First-principles data

When the (001) surface of rock-salt InN (space group Fm-3m) (13.9 Å film) is calculated with DFT (PBEsol), the mean nearest-neighbor separation is 2.312 Å, the separation of the film's two opposite outermost atomic planes is 11.60 Å and the minimum nearest-neighbour distance is 2.302 Å.

When hcp Cu(0001) (10.3 Å film) is calculated with DFT (PBEsol), the mean nearest-neighbor separation is 2.517 Å, the separation of the film's two opposite outermost atomic planes is 8.221 Å and the minimum nearest-neighbour distance is 2.516 Å.

We ran DFT (PBEsol) on AuCuSn₂(010) (space group Imm2, no. 44) (15.8 Å film) and found that its mean nearest-neighbor separation is 2.631 Å, its separation of the film's two opposite outermost atomic planes is 15.46 Å and its minimum nearest-neighbour distance is 2.458 Å.

When a 2D form of BiSbSeTe₂ (space group C2/m, no. 12) (1 layer) is calculated with PBE+D3(BJ), the mean nearest-neighbor separation is 2.992 Å, the thickness d from the bottommost to the topmost atom is 7.217 Å, the cell length a is 4.208 Å and the lattice parameter b is 7.306 Å.

We ran DFT (PBEsol) on GeSiO₄(010) (space group P2₁/c, no. 14) (4.3 Å film) and found that its mean nearest-neighbor separation is 1.743 Å, its separation of the film's two opposite outermost atomic planes is 4.017 Å and its minimum nearest-neighbour distance is 1.705 Å.

We ran DFT (PBE) on the (10-10) surface of Na2LiSn (space group P63/mmc) (8.7 Å film) and found that its mean nearest-neighbor separation is 2.947 Å, its separation of the film's two opposite outermost atomic planes is 7.064 Å and its minimum nearest-neighbour distance is 2.741 Å.

When the (001) surface of WGe2 (space group I4/mmm) (12.3 Å film) is calculated with DFT (PBEsol), the mean nearest-neighbor separation is 2.676 Å, the separation of the film's two opposite outermost atomic planes is 10.95 Å and the minimum nearest-neighbour distance is 2.662 Å.

We ran DFT (PBEsol) on the (110) surface of AlCu (space group P4/mmm) (6.0 Å film) and found that its mean nearest-neighbor separation is 2.552 Å, its separation of the film's two opposite outermost atomic planes is 4.185 Å and its minimum nearest-neighbour distance is 2.525 Å.

We ran DFT (PBE) on GaAlP₂(112̄0) (space group P3m1, no. 156) (5.8 Å film) and found that its mean nearest-neighbor separation is 2.347 Å, its separation of the film's two opposite outermost atomic planes is 4.254 Å and its minimum nearest-neighbour distance is 2.317 Å.

When FeSb₂(010) (space group Pnnm, no. 58) (6.5 Å film) is calculated with DFT (PBE), the mean nearest-neighbor separation is 2.554 Å, the separation of the film's two opposite outermost atomic planes is 5.268 Å and the minimum nearest-neighbour distance is 2.544 Å.

When CdHgSSe(112̄0) (space group R3m, no. 160) (6.4 Å film) is calculated with DFT (PBEsol), the mean nearest-neighbor separation is 2.517 Å, the separation of the film's two opposite outermost atomic planes is 4.668 Å and the minimum nearest-neighbour distance is 2.468 Å.

When the (010) surface of Al4PAsSb2 (space group Cm) (8.3 Å film) is calculated with DFT (r2SCAN), the mean nearest-neighbor separation is 2.450 Å, the separation of the film's two opposite outermost atomic planes is 7.239 Å and the minimum nearest-neighbour distance is 2.324 Å.

We ran DFT (PBE) on the (10-10) surface of LiAg (space group P63/mmc) (12.7 Å film) and found that its mean nearest-neighbor separation is 2.729 Å, its separation of the film's two opposite outermost atomic planes is 12.29 Å and its minimum nearest-neighbour distance is 2.610 Å.

We ran PBE+D3(BJ) on a 2D form of Hf₃TiSSe₇ (space group Cm, no. 8) (1 layer) and found that its mean nearest-neighbor separation is 2.552 Å, its thickness d from the bottommost to the topmost atom is 3.215 Å, its cell length a is 7.330 Å and its lattice parameter b is 12.68 Å.

We ran DFT (r2SCAN) on Sr₃CrN₃(0001) (space group P6₃/m, no. 176) (7.8 Å film) and found that its mean nearest-neighbor separation is 2.121 Å, its separation of the film's two opposite outermost atomic planes is 5.167 Å and its minimum nearest-neighbour distance is 1.729 Å.

When TiTa(010) (space group Cmmm, no. 65) (9.2 Å film) is calculated with DFT (PBEsol), the mean nearest-neighbor separation is 2.701 Å, the separation of the film's two opposite outermost atomic planes is 6.740 Å and the minimum nearest-neighbour distance is 2.699 Å.

We ran DFT-LDA on B2 RuAl(110) (8.4 Å film) and found that its mean nearest-neighbor separation is 2.544 Å, its separation of the film's two opposite outermost atomic planes is 6.272 Å and its minimum nearest-neighbour distance is 2.538 Å.

We ran DFT (PBE) on rock-salt ZrC(001) (7.1 Å film) and found that its mean nearest-neighbor separation is 2.296 Å, its separation of the film's two opposite outermost atomic planes is 4.656 Å and its minimum nearest-neighbour distance is 2.263 Å.

We ran DFT (PBEsol) on ScAl₂In₃N₆(010) (space group C2/m, no. 12) (14.1 Å film) and found that its mean nearest-neighbor separation is 2.086 Å, its separation of the film's two opposite outermost atomic planes is 12.88 Å and its minimum nearest-neighbour distance is 1.941 Å.

We ran DFT (PBEsol) on a thin (111)-oriented layer of NiSi₂ (about 9 Å thick, with Mo for the outermost Si) and found that its mean nearest-neighbor separation is 2.312 Å, its thickness d from the bottommost to the topmost atom is 7.960 Å and its minimum distance d_min from a substitution site to any atom in the rest of the slab is 2.397 Å.

When PtPdSi₂(010) (space group Pmc2₁, no. 26) (18.2 Å film) is calculated with DFT (PBE), the mean nearest-neighbor separation is 2.432 Å, the separation of the film's two opposite outermost atomic planes is 17.04 Å and the minimum nearest-neighbour distance is 2.394 Å.

When a sheet of MgSn3O4 (space group Amm2) (2 layers) is calculated with PBE+D3(BJ), the mean nearest-neighbor separation is 2.106 Å, the thickness d from the bottommost to the topmost atom is 7.118 Å and the mean interlayer d-spacing is 4.676 Å.

When NbP(110) (space group I4₁md, no. 109) (8.2 Å film) is calculated with DFT (PBEsol), the mean nearest-neighbor separation is 2.461 Å, the separation of the film's two opposite outermost atomic planes is 7.153 Å and the minimum nearest-neighbour distance is 2.380 Å.

We ran DFT (PBE) on CuInO₂(112̄0) (space group P3m1, no. 156) (5.2 Å film) and found that its mean nearest-neighbor separation is 1.991 Å, its separation of the film's two opposite outermost atomic planes is 3.703 Å and its minimum nearest-neighbour distance is 1.894 Å.

When the (010) surface of Nb2TiC3 (space group Immm) (6.7 Å film) is calculated with DFT (PBE), the mean nearest-neighbor separation is 2.147 Å, the separation of the film's two opposite outermost atomic planes is 4.515 Å and the minimum nearest-neighbour distance is 2.079 Å.

We ran DFT (PBEsol) on AgCuIn₄(100) (space group I422, no. 97) (10.1 Å film) and found that its mean nearest-neighbor separation is 2.717 Å, its separation of the film's two opposite outermost atomic planes is 8.713 Å and its minimum nearest-neighbour distance is 2.667 Å.

We ran DFT (PBEsol) on the (010) surface of NbMo5 (space group Cmmm) (4.5 Å film) and found that its mean nearest-neighbor separation is 2.535 Å, its separation of the film's two opposite outermost atomic planes is 2.423 Å and its minimum nearest-neighbour distance is 2.473 Å.

We ran DFT (PBEsol) on CoNiSi₂(001) (space group P2₁, no. 4) (13.3 Å film) and found that its mean nearest-neighbor separation is 2.295 Å, its separation of the film's two opposite outermost atomic planes is 11.83 Å and its minimum nearest-neighbour distance is 2.260 Å.

We ran DFT (PBEsol) on HfZr₂N₃(001) (space group Immm, no. 71) (4.8 Å film) and found that its mean nearest-neighbor separation is 2.198 Å, its separation of the film's two opposite outermost atomic planes is 3.030 Å and its minimum nearest-neighbour distance is 2.190 Å.

We ran DFT (r2SCAN) on HfNi₃(0001) (space group R3̄m, no. 166) (19.0 Å film) and found that its mean nearest-neighbor separation is 2.522 Å, its separation of the film's two opposite outermost atomic planes is 16.97 Å and its minimum nearest-neighbour distance is 2.432 Å.

When polar orthorhombic ZrO₂(100) (8.0 Å film) is calculated with DFT (PBE), the mean nearest-neighbor separation is 2.011 Å, the separation of the film's two opposite outermost atomic planes is 7.369 Å and the minimum nearest-neighbour distance is 1.981 Å.

When BaCO₃(001) (space group Pnma, no. 62) (17.7 Å film) is calculated with DFT-LDA, the mean nearest-neighbor separation is 1.564 Å, the separation of the film's two opposite outermost atomic planes is 16.10 Å and the minimum nearest-neighbour distance is 1.277 Å.